DFT results

aqueous cleavage of the Ge-S bond of Ge(OH)3-SGeH3 (a cluster model of sulfur-passivated germanium) by H2O2 (keeping its O-O bond), 3 further explicit waters, etchant at 1 mol/L, associative path / ωB97M-V/C-PCM//B3LYP-D4 (remark: this method missed its lab check) / Gibbs energy change ΔG for forming the prereaction complex from the separated reactants at 25 °C 18.5 kJ/mol / ΔG‡(TS1) relative to separated reactants (Ge–O formation + 2 H transfers, 25 °C) 68.5 kJ/mol / Gibbs free energy of the first intermediate (adduct) relative to the separated reactants at 25 °C 57.7 kJ/mol / ΔG(separated reactants → TS2) at 25 °C (H transfer) 97.5 kJ/mol / Gibbs free energy of the second intermediate (adduct) relative to the separated reactants at 25 °C 76.8 kJ/mol / G(TS3, Ge-S breaking) − ΣG(isolated reactants) at 25 °C 77.9 kJ/mol
3C-SiC, Sr substituting for C (Sr_C), charge +4, no free-carrier scattering, 1e20 defects/cm³ / PBEsol (partly with r²SCAN force constants) + T-matrix and Boltzmann transport (remark: the same calculation in r2SCAN missed its lab check on dopants that give free carriers; the defect's scattering is probably a little low; from a small supercell, whose images affect the defect strongly; rough, as an atom is too loosely held to be harmonic) / κL at 200 K 204 W/(m·K) / κL at 400 K 133 W/(m·K) / κL at 600 K 100 W/(m·K)
Ru-site W at the [1-10] symmetric tilt Σ3 (111) grain boundary in CsCl-type RuAl, substituting for Ru 2.6 Å from the boundary plane, one solute atom per 0.62 nm² / DFT-r2SCAN (remark: not checked against measurements) / impurity segregation energy with respect to a substitutional lattice site in bulk RuAl (negative if bound) -0.56 eV
rutile TiO2 with 2 Ga for Ti and 2 Ta for Ti in 8 formula units, lowest arrangement found, stress-free, space group Cm / DD-PBE0 on r²SCAN+rVV10 geometries (remark: not checked against measurements) / computed band-gap energy 3.59 eV
a-In2O3, O atom (bonded to 4 In; 3.92 Å from the defect) at an O vacancy (charge +2; the missing O was bonded to 4 In; nearest metals In at 2.2 Å, In at 2.4 Å, In at 2.4 Å, In at 2.7 Å and In at 4.0 Å) / LAK on r²SCAN geometries (remark: such values missed their lab check; a learned potential made the glass) / ¹⁷O quadrupole coupling constant (C_Q) -1.62 MHz
polar orthorhombic (Pca21) HfO2 with Al on 12.5% of the cation sites and compensating vacancies on 3.12% of the O sites, with the dopants filling adjacent cation planes in turn, normal to the polar phase's c axis, stress-free, Hf28Al4O62 cell / DFT-r2SCAN (remark: not checked against measurements) / a lattice parameter 5.244 Å / cell length b 5.002 Å / c 5.029 Å
tetragonal MoSi2 in I4/mmm, randomly distributed Ge_Si substitutional defects, 5.8 per 100 lattice sites, or 9% of the Si sites / r²SCAN on PBEsol geometries / density of states at the Fermi level 0.067 states/(eV atom)
cubic ScAl in Pm-3m, V_Al–O complex, O next to 1 Al and 4 Sc / DFT-r2SCAN (remark: rough, from a coarse k-mesh) / relaxation volume -2.0 Å³
the hcp Ru(0001) / about 15 Å of melt-quenched TiN / hcp Ru(0001) junction, the lowest in energy of 3 small samples, listed from the bottom up, close-packed rows parallel / DFT-PBEsol (remark: the same calculation in r2SCAN missed its lab check; a learned potential made the glass) / unrelaxed work of separation at the weakest rigid cut 3.61 J m⁻² / relaxed work of separation at the weakest unrelaxed cut 2.35 J m⁻² / rigid-cut work of separation, lower Ru/TiN 4.86 J m⁻² / rigid-cut work of separation, TiN/upper Ru 4.49 J m⁻²
otherwise H-covered Ge(110), band of the bend of GeH bonded to three Ge (4 modes per cell) at the reacting site after the step GeH4(g) → GeH3* + H* (at two bonded surface atoms (bare Ge and bare Ge)), 1.4 nm² cell / DFT-PBEsol (remark: not checked against measurements; the product may have lower forms) / integrated IR absorption intensity per cell, polarised along the surface normal 2.4 km/mol
V_O defect in amorphous In-Ga-Zn oxide, In/Ga/Zn = 1/1/2, 162-atom sample no. 8 / HISS (remark: a learned potential made the glass; not checked against measurements) / thermodynamic (+2/0) level measured downwards from the conduction band minimum, with the site optimized separately for each charge state 0.05 eV
bare (001) surface of C54-TiSi2, N atom (bonded to 2 C and Hf, and to Ti of the surface; one of 2 alike) of intact adsorbed HfCp(NMe2)3, coverage 0.64 per nm² / RPBE ΔSCF on r²SCAN+rVV10 geometries (remark: not checked against measurements; the thin slab distorts; the surface is metastable, as it has a lower form; partly dissociated, with a bond stretched by over 18%) / N 1s core-level shift relative to N bonded to 2 C and Hf in gas-phase HfCp(NMe2)3, with the work function of the adsorbate-free surface added -0.81 eV
the gas-phase reaction ZnMe(OAc) → ZnMe + OAc / a collision-limit estimate on r²SCAN-D4//PBE0-D3(BJ) (remark: not checked against measurements) / log10 k∞ (s⁻¹), upper bound, 200 °C -26.9 / log10 k∞ (s⁻¹), upper bound, 300 °C -19.0 / log10 k∞ (s⁻¹), upper bound, 400 °C -13.5
the gas-phase dissociative ionization e⁻ + Te(tBu) → Te + tBu⁺ + 2 e⁻ / B2GP-PLYP-D3(BJ)//ωB97X-D3(BJ) (remark: not checked against measurements) / thermodynamic threshold (T = 0 K) 8.70 eV
3C-SiC:Al (F-43m, [Al] = 1.8×10²¹ cm⁻³, 3.7% of C sites), periodic array of neutral dopants, at the undoped r2SCAN lattice, no spin-orbit coupling / LAK on r²SCAN geometries (remark: not checked against measurements; the valence band edge is ill-defined) / change in energy with doping of the lowest level split from the top of the valence band, for majority spin -0.253 eV / spectral weight of the lowest level of the split valence band edge (majority spin) 76 % / ΔE_VBM (doped − undoped, 2nd-lowest sublevel, maj. spin) 1.596 eV / majority-spin spectral weight of the second-lowest VBM sublevel 18 %
amorphous oxide with a metal composition of In:Ga:Zn = 4:2:3, Ga atom (bonded to 5 O; 2.48 Å from the defect) at interstitial H (charge +1; as a hydroxyl; nearest metals Zn at 2.3 Å, In at 2.4 Å, Ga at 2.5 Å, Zn at 2.7 Å and In at 3.0 Å) / HSE06 on r²SCAN geometries (remark: such values missed their lab check; a learned potential made the glass; includes a lasting rearrangement of the glass) / gallium-71 quadrupolar coupling C_Q 14.6 MHz